DFT results

| Compound | Symmetry | System | Theory | Remark | Result |
|---|---|---|---|---|---|
| trigonal MgHgS2 | No. 156 | iron substitutional on magnesium | r2SCAN with HSE06 band edges | - | E(1+/0) - E_VBM 0.97 eV; E_CBM - E(1+/0) 0.75 eV |
| (0001) rhombohedral Ba3Y4O9 surface | No. 155 | terminated by Y over 3 O, from the bulk band edges | r²SCAN | - | E_vac − E_VBM 2.25 eV |
| (001) tetragonal NaLi3(NH2)4 surface | No. 82 | terminated by a half-occupied layer of Na over 2 H, from the bulk band edges | r²SCAN | - | E_vac − E_VBM 4.23 eV |
| (100) orthorhombic C3H6MnN4O4 surface | No. 29 | terminated by a half-occupied layer of H over O | r2SCAN+rVV10 | - | theoretical band gap at the surface 2.22 eV |
| La3AgSiSe7 | P63 | La on Ag's site, in the growth that favours it most | r2SCAN with HSE06 band edges | further charges may be stable | formation energy (E_F = E_g/2) 1.83 eV |
| monoclinic strontium selenite (SrSeO3) | No. 11 | fluorine substitutional on oxygen, site 2e at 0.83 0.25 0.89, in the growth that favours it most | r2SCAN with HSE06 band edges | - | formation energy (E_F = E_g/2) 1.57 eV |
| tetragonal strontium tungstate | - | one strontium and one tungsten atom with their lattice sites swapped, charge: 0 | r²SCAN | ends as another defect, in which an exchanged atom lies far from the site that it was given | close anti-site pair energy 5.94 eV |
| tetragonal MgAs4 | No. 92 | hydrogen interstitial defect | r2SCAN with HSE06 band edges | - | emission bandwidth at 300 K for hole capture by a center of charge -1 0.35 eV |